- RhZnIn [Cmcm]: r2SCAN meta-GGA atomic volume 16.6 Å³/atom